Calculated properties

When an O atom (bonded to 3 In; 3.27 Å from the defect) at interstitial H (charge -1; as H on metal; nearest metals Ga at 1.6 Å, In at 2.1 Å, In at 2.6 Å, In at 3.2 Å and In at 3.5 Å) in amorphous In-Ga-O with In:Ga = 2:1 is calculated with HSE06 on r²SCAN geometries (remark: such values missed their lab check; a learned potential made the glass; usually not the lowest form at this charge), the quadrupole coupling C_Q of ¹⁷O is 4.91 MHz.

We ran r²SCAN on an O atom (bonded to 1 In, 1 Ga and 1 Zn at 1.82 to 2.14 Å) (the lower in coupling of 2 such) in amorphous In-Ga-Zn oxide (In:Ga:Zn = 3:2:1) (defect-free, quenched sample 6) (remark: such values missed their lab check; a learned potential made the glass) and found that its quadrupole coupling C_Q of ¹⁷O is 4.57 MHz and its field-gradient asymmetry η is 0.55.

When an O atom (bonded to 1 In and 2 Ga; 3.61 Å from the defect) at interstitial H (charge -1; as a hydroxyl; nearest metals Ga at 2.5 Å, In at 2.6 Å, In at 2.7 Å, In at 3.0 Å and In at 3.2 Å) in amorphous multicomponent oxide with In, Ga and Zn cations in a mole ratio of 2:3:1 is calculated with HSE06 on r²SCAN geometries (remark: such values missed their lab check; a learned potential made the glass; it may ionize in a larger cell; metals trap two of the electrons, and in HSE06 such forms are almost never as stable as charge +1), the quadrupole coupling C_Q of ¹⁷O is 5.90 MHz.

We ran LAK on r²SCAN geometries on an O atom (bonded to 3 In and 1 Zn; to 2 In and 2 Zn without the defect; 3.67 Å from the defect) at interstitial H (charge -1; as a hydroxyl; nearest metals Zn at 2.4 Å, Zn at 2.5 Å, Zn at 2.5 Å, Zn at 2.5 Å and In at 3.1 Å) in amorphous In-Zn oxide (In:Zn = 1:2) (remark: such values missed their lab check; a learned potential made the glass; it may ionize in a larger cell; metals trap two of the electrons, and in HSE06 such forms are almost never as stable as charge +1; includes a lasting rearrangement of the glass) and found that its quadrupole coupling C_Q of ¹⁷O is -1.68 MHz.

We ran HSE06 on r²SCAN geometries on an O atom (bonded to 3 Ga at 1.89 to 1.94 Å) in amorphous In-Ga oxide (In:Ga = 1:2) (defect-free, quenched sample 5) (remark: such values missed their lab check; a learned potential made the glass) and found that its quadrupole coupling C_Q of ¹⁷O is 3.42 MHz.

We ran HSE06 on r²SCAN geometries on an O atom (bonded to 2 Ga and 1 Zn at 1.80 to 1.95 Å) in amorphous Ga-Zn-O with Ga:Zn = 1:1 (defect-free, quenched sample 4) (remark: such values missed their lab check; a learned potential made the glass; the sign means little, as η is near 1) and found that its quadrupole coupling C_Q of ¹⁷O is 4.81 MHz.

When an O atom (bonded to 1 In and 2 Ga at 1.86 to 2.17 Å) in amorphous In-Ga-O with In:Ga = 1:1 (defect-free, quenched sample 5) is calculated with r²SCAN (remark: such values missed their lab check; a learned potential made the glass), the quadrupole coupling C_Q of ¹⁷O is 4.53 MHz and the field-gradient asymmetry η is 0.78.

When an O atom (bonded to 1 In, 1 Ga and 1 Zn; to 2 In, 1 Ga and 1 Zn without the defect; 2.54 Å from the defect) at an O vacancy with one H 4.0 Å away (charge -1; as H on metal; the missing O was bonded to 4 In; the metals nearest to the vacant site are In at 1.7 Å, In at 1.9 Å, In at 2.0 Å, Zn at 3.7 Å and Ga at 3.8 Å) in amorphous multicomponent oxide with In, Ga and Zn cations in a mole ratio of 4:1:1 is calculated with LAK on r²SCAN geometries (remark: such values missed their lab check; a learned potential made the glass; metals trap two of the electrons, and in HSE06 such forms are almost never as stable as charge +1), the quadrupole coupling C_Q of ¹⁷O is 4.52 MHz.

When an O atom (of a hydroxyl; neighbours Zn at 2.07 Å (which has 4 O), In at 2.13 Å (6 O), In at 2.19 Å (5 O); H at 0.998 Å; 1.0 Å from the defect) at interstitial H (charge +1; as a hydroxyl; nearest metals Zn at 2.4 Å, Zn at 2.4 Å, In at 2.5 Å, In at 2.6 Å and Ga at 2.7 Å) in amorphous multicomponent oxide with In, Ga and Zn cations in a mole ratio of 2:1:2 is calculated with r²SCAN (remark: such values missed their lab check; a learned potential made the glass), the quadrupole coupling C_Q of ¹⁷O is -3.79 MHz and the field-gradient asymmetry η is 0.77.

When an O atom (neighbours Zn at 1.95 Å (which has 4 O), Zn at 1.99 Å (4 O), In at 2.11 Å (5 O), Zn at 2.21 Å (5 O); 3.24 Å from the defect) at an O vacancy holding one H (charge -1; as H on metal; the missing O was bonded to 1 In and 2 Zn; nearest metals Zn at 1.8 Å, In at 2.4 Å, Zn at 2.4 Å, In at 3.4 Å and Zn at 3.7 Å) in amorphous In-Zn-O with In:Zn = 1:1 is calculated with HSE06 on r²SCAN geometries (remark: such values missed their lab check; a learned potential made the glass; it may ionize in a larger cell; metals trap two of the electrons, and in HSE06 such forms are almost never as stable as charge +1; the sign means little, as η is near 1), the quadrupole coupling C_Q of ¹⁷O is -3.49 MHz and the field-gradient asymmetry η is 0.92.

When an O atom (bonded to 2 Ga and 2 Zn; 3.52 Å from the defect) at interstitial H (charge -1; as a hydroxyl; nearest metals Ga at 2.3 Å, Ga at 2.4 Å, Ga at 2.6 Å, Zn at 2.7 Å and Ga at 3.1 Å) in amorphous Ga-Zn-O with Ga:Zn = 5:1 is calculated with r²SCAN (remark: such values missed their lab check; a learned potential made the glass; metals trap two of the electrons), the quadrupole coupling C_Q of ¹⁷O is 3.47 MHz and the field-gradient asymmetry η is 0.67.

We ran r²SCAN on an O atom (bonded to 3 In and 1 Ga; 2.54 Å from the defect) at an O vacancy with one H 2.6 Å away (charge -1; as H on metal; the missing O was bonded to 3 In; the metals nearest to the vacant site are In at 1.7 Å, In at 1.8 Å, In at 2.3 Å, In at 3.1 Å and Ga at 3.4 Å) in amorphous multicomponent oxide with In, Ga and Zn cations in a mole ratio of 2:1:1 (remark: such values missed their lab check; a learned potential made the glass; it may ionize in a larger cell; metals trap two of the electrons, and in HSE06 such forms are almost never as stable as charge +1) and found that its quadrupole coupling C_Q of ¹⁷O is 1.91 MHz and its field-gradient asymmetry η is 0.70.

When an O atom (bonded to 1 Ga and 3 Zn; to 1 Ga and 2 Zn without the defect; 3.73 Å from the defect) at interstitial H (charge +1; as a hydroxyl; nearest metals Zn at 2.4 Å, Zn at 2.4 Å, Zn at 2.4 Å, Ga at 2.6 Å and Zn at 2.8 Å) in amorphous Ga-Zn oxide (Ga:Zn = 1:2) is calculated with LAK on r²SCAN geometries (remark: such values missed their lab check; a learned potential made the glass; includes a lasting rearrangement of the glass), the quadrupole coupling C_Q of ¹⁷O is -2.22 MHz.

When an O atom (of a hydroxyl; neighbours Ga at 1.95 Å (which has 5 O), Ga at 1.99 Å (5 O); H at 0.974 Å; 0.97 Å from the defect) at interstitial H (charge +1; as a hydroxyl; nearest metals Ga at 2.5 Å, Ga at 2.5 Å, Ga at 3.3 Å, Zn at 3.4 Å and Ga at 3.5 Å) in amorphous multicomponent oxide with In, Ga and Zn cations in a mole ratio of 1:3:2 is calculated with LAK on r²SCAN geometries (remark: such values missed their lab check; a learned potential made the glass), the quadrupole coupling C_Q of ¹⁷O is 8.39 MHz and the field-gradient asymmetry η is 0.63.

We ran r²SCAN on an O atom (bonded to 3 Ga at 1.85 to 2.00 Å) in amorphous In-Ga-O with In:Ga = 1:5 (defect-free, quenched sample 6) (remark: such values missed their lab check; a learned potential made the glass) and found that its quadrupole coupling C_Q of ¹⁷O is 5.53 MHz and its field-gradient asymmetry η is 0.48.

When an O atom (bonded to 2 In and 1 Ga; 3.39 Å from the defect) at an O vacancy holding two H (charge 0; as two H on metals; the missing O was bonded to 4 In; nearest metals In at 2.1 Å, In at 2.2 Å, In at 2.4 Å, In at 2.6 Å and In at 3.8 Å) in amorphous multicomponent oxide with In, Ga and Zn cations in a mole ratio of 3:1:1 is calculated with r²SCAN (remark: such values missed their lab check; a learned potential made the glass; the structure isn't a minimum in HSE06), the quadrupole coupling C_Q of ¹⁷O is 5.27 MHz and the field-gradient asymmetry η is 0.63.

When an O atom (bonded to 2 In and 2 Zn; 3.56 Å from the defect) at interstitial H (charge -1; as a hydroxyl; nearest metals Zn at 2.4 Å, Zn at 2.5 Å, In at 2.7 Å, In at 3.0 Å and Zn at 3.1 Å) in amorphous multicomponent oxide with In, Ga and Zn cations in a mole ratio of 5:1:3 is calculated with LAK on r²SCAN geometries (remark: such values missed their lab check; a learned potential made the glass; it may ionize in a larger cell; metals trap two of the electrons, and in HSE06 such forms are almost never as stable as charge +1), the quadrupole coupling C_Q of ¹⁷O is 3.14 MHz.

When an O atom (bonded to 1 In and 2 Ga; 3.09 Å from the defect) at an O vacancy (charge +2; the missing O was bonded to 2 In, 1 Ga and 1 Zn; nearest metals Ga at 2.1 Å, In at 2.3 Å, Zn at 2.6 Å, In at 3.1 Å and Zn at 3.3 Å) in amorphous multicomponent oxide with In, Ga and Zn cations in a mole ratio of 1:2:1 is calculated with LAK on r²SCAN geometries (remark: such values missed their lab check; a learned potential made the glass), the quadrupole coupling C_Q of ¹⁷O is 4.18 MHz.

We ran r²SCAN on an O atom (bonded to 3 In and 1 Ga at 1.94 to 2.21 Å) in amorphous multicomponent oxide with In, Ga and Zn cations in a mole ratio of 10:1:1 (defect-free, quenched sample 6) (remark: such values missed their lab check; a learned potential made the glass) and found that its quadrupole coupling C_Q of ¹⁷O is -2.12 MHz and its field-gradient asymmetry η is 0.47.

We ran LAK on r²SCAN geometries on an O atom (bonded to 2 In and 1 Zn; to 3 In and 1 Zn without the defect; 3.47 Å from the defect) at an O vacancy (charge 0; the missing O was bonded to 4 In; nearest metals In at 1.9 Å, In at 2.3 Å, In at 2.5 Å, In at 2.7 Å and Zn at 3.1 Å) in amorphous In-Zn-O with In:Zn = 5:1 (remark: such values missed their lab check; a learned potential made the glass; it may ionize in a larger cell) and found that its quadrupole coupling C_Q of ¹⁷O is 3.55 MHz.

We ran r²SCAN on an O atom (bonded to 1 In and 3 Zn; 3.15 Å from the defect) at two interstitial H from a split H2 (charge 0; as one H on metal and a hydroxyl; the metals nearest to either H are Zn at 1.9 Å, In at 1.9 Å, Ga at 2.4 Å, In at 2.5 Å and Zn at 3.2 Å) in amorphous InGaZnO4 with a low mass density of 4.75 g cm⁻³ (remark: such values missed their lab check; a learned potential made the glass) and found that its quadrupole coupling C_Q of ¹⁷O is 1.69 MHz and its field-gradient asymmetry η is 0.79.

We ran LAK on r²SCAN geometries on an O atom (bonded to 2 In and 2 Zn; 3.96 Å from the defect) at interstitial H (charge -1; as H on metal; nearest metals Zn at 1.8 Å, Zn at 1.8 Å, Zn at 2.5 Å, Zn at 2.7 Å and In at 3.0 Å) in amorphous In-Ga-Zn oxide (In:Ga:Zn = 1:1:2) (remark: such values missed their lab check; a learned potential made the glass; usually not the lowest form at this charge) and found that its quadrupole coupling C_Q of ¹⁷O is -2.01 MHz.

We ran LAK on r²SCAN geometries on an O atom (bonded to 3 Ga; to 3 Ga and 1 Zn without the defect; 2.28 Å from the defect) at interstitial H (charge -1; as a hydroxyl; nearest metals Ga at 2.4 Å, Zn at 2.4 Å, Zn at 2.5 Å, Ga at 3.0 Å and Ga at 3.4 Å) in amorphous Ga-Zn-O with Ga:Zn = 2:1 (remark: such values missed their lab check; a learned potential made the glass; metals trap two of the electrons; includes a lasting rearrangement of the glass) and found that its quadrupole coupling C_Q of ¹⁷O is 4.47 MHz.

We ran r²SCAN on an O atom (bonded to 4 Zn; 3.67 Å from the defect) at interstitial H (charge -1; as H on metal; nearest metals Zn at 1.6 Å, Zn at 1.8 Å, Zn at 3.1 Å, Zn at 3.2 Å and Ga at 3.3 Å) in amorphous Ga-Zn-O with Ga:Zn = 1:5 (remark: such values missed their lab check; a learned potential made the glass; usually not the lowest form at this charge) and found that its quadrupole coupling C_Q of ¹⁷O is 2.04 MHz and its field-gradient asymmetry η is 0.52.